Computed values

HfZr2GeC4 (P3m1), on the lattice of HfZr2SiC4 | hybrid DFT (HSE06) | calculated minimum direct energy gap: 1.681 eV
tetragonal MgCd2S2Se (I-4m2), +1.6% biaxial strain in the (001) plane | DFT (r2SCAN) | atomic volume: 26 Å^3/atom